monoclinic indium gallium zinc oxide InGaZnO4 (P2/m, monoclinic), pair made of a substitutional Sn impurity at the In site and an O vacancy, ordered cations, In site: 6 O, ⟨d⟩ = 2.19 Å, O site: 1 Ga + 3 In, ⟨d⟩ = 2.15 Å, M = 0 μB (q = +3) and 1 μB (q = +2), metastable state for q = +2 | DFT-r2SCAN (remark: one charge is never the lowest (negative U); the pair isn't bound at some charges; one vibration describes it poorly; such values missed their lab check) | Huang Rhys factor (charge +3, from the geometry of charge +2): 38 | effective phonon energy (charge +3, along the +3/+2 configuration coordinate): 19 meV | effective phonon energy (charge +2, along the +3/+2 configuration coordinate): 17 meV | emission width at 0 K (hole capture at charge +2): 0.35 eV
monoclinic ZrO2, pair made of a substitutional F impurity at the O site and an O vacancy, lowest-energy configuration for each charge state | DFT-HSE06 (remark: the supercell may bias an open shell's anisotropy; not checked against measurements) | slope of the formation energy with tensile biaxial strain in the (001) plane (charge 0): -32 meV/% | slope of the formation energy with tensile strain under uniaxial stress along [100] (charge 0): -5 meV/%
cubic Si (Fd-3m, cubic), C dopant on the Si lattice site at the positive (interstitial) Frank partial, Burgers vector 1/3⟨111⟩, line along ⟨110⟩, fault plane (111), core structure: 5/7 ring, with every atom fourfold, one defect per 15.4 Å of line | DFT-r2SCAN (remark: this method missed its lab check) | binding energy to the dislocation (positive if they attract, Fermi level 0.16 eV above the valence band): 1.65 eV | binding energy to the dislocation (positive if they attract, Fermi level 0.42 eV above the valence band): 1.65 eV
β-Si3N4(0001) surface with 6.0 NH2 and 6.0 NH groups per nm², surface N atom (bonded to Si, and to W of the adsorbate; accepting an H bond from N; level with the adsorbate-free surface's top heavy atom) beside the adsorbed product of the step N-H* + WCl5 → N-WCl4* + HCl, adsorbate coverage of 0.67 per nm² | r2SCAN ΔSCF on r2SCAN+rVV10 geometries (remark: its lab check passed, but had no case like this; the product may have lower forms) | core-level N 1s binding energy (from the vacuum level of the adsorbate-free surface, calibrated to one measured line): 400.93 eV | core-level N 1s binding-energy shift (relative to the substrate's own line): 0.51 eV | initial-state part of the N 1s shift (relative to the substrate's own line): 0.91 eV | final-state (screening) part of the N 1s shift (relative to the substrate's own line): -0.40 eV
monoclinic HfO2, pair made of the H interstitial and the H interstitial, charge +1, spin 1/2, about C1 symmetry, nucleus: Hf with 7 O at 2.06 to 2.25 Å, 3.2 Å from the atom with the most spin | r2SCAN on HSE06 geometries (remark: this charge is never the stable one) | net spin on the atom (in its Voronoi cell): 0.146 electrons
O at an interstitial site in amorphous In-Zn oxide (In:Zn = 1:1 at. ratio), site with a peroxide configuration at q = 0, O–Zn = 2.02 Å and O–In = 2.24 Å on one O, O–In = 2.19 and 2.32 Å on the other | DD-PBE0 (remark: a learned potential made the glass; not checked against measurements, and a related check on crystals missed; one site in one model; includes a lasting rearrangement of the glass) | transition level below conduction band (0/-2): 0.67 eV | transition level above valence band (0/-2): 1.88 eV
amorphous In-Ga-Zn oxide (In:Ga:Zn = 4:1:1), O atom (bonded to 1 In, 1 Ga and 1 Zn at 1.88 to 2.14 Å), defect-free, quenched sample 2 | r2SCAN with semicore states (remark: such values missed their lab check; a learned potential made the glass) | quadrupole coupling C_Q of ¹⁷O: 3.87 MHz
an O vacancy near the interface of amorphous SiO2 on β-Ga2O3(-201), 1.0 Å into the β-Ga2O3 from interface 1, total charge 0, reaction: the O vacancy + H2 → 2 H on its cations | RPBE (remark: one path at one site in one model; not checked against measurements) | energy of the initial state relative to the neutral site alone and H2 in the gas: 0.34 eV | energy of the transition state relative to the neutral site alone and H2 in the gas: 2.13 eV | energy of the final state relative to the neutral site alone and H2 in the gas: 0.64 eV
amorphous SiO2 surface with an OH density of 4.1 nm⁻², reaction OH* + AcOH → OAc* + H2O (AcOH = acetic acid), surface cell area 1.45 nm², p = 10 Pa | transition-state theory on optB88-vdW//r2SCAN+rVV10 (remark: r2SCAN+rVV10 missed its lab check on sticking probabilities; one patch of a glass that a learned potential made; the slab has a lower form) | log10 of the net rate per site in s⁻¹, ignoring competing reactions (150 °C): -0.9 | log10 of the net rate per site in s⁻¹, ignoring competing reactions (250 °C): -0.9 | log10 of the net rate per site in s⁻¹, ignoring competing reactions (350 °C): -0.9 | log10 of the net rate per site in s⁻¹, ignoring competing reactions (450 °C): -1.0
gas-phase dissociative ionization e⁻ + Sn(O)Me → SnMe + O⁺ + 2 e⁻ | CCSD(T)//ωB97X-D3(BJ) (remark: not checked against measurements) | thermochemical threshold energy at 0 K: 17.16 eV
isolated Ru adatom on strained Ti(0001) (in-plane ε_xx = ε_yy = −1.5%) | transition-state theory on r2SCAN+rVV10 with PBEsol's prefactor (remark: not checked against measurements) | rate per path of hopping in the easiest direction (25 °C): 4e+08 s⁻¹ | rate per path of hopping in the easiest direction (100 °C): 2.3e+09 s⁻¹ | rate per path of hopping in the easiest direction (250 °C): 1.7e+10 s⁻¹ | rate per path of hopping in the easiest direction (400 °C): 5e+10 s⁻¹
cubic Mo (Im-3m, cubic), tensile axis ∥ [111], all other σ_ij = 0 | DFT-r2SCAN | stiffness of the softest long-wavelength acoustic wave (at 15% tensile strain): 64.5 GPa | stiffness of the softest long-wavelength acoustic wave (at 20% tensile strain): 45.1 GPa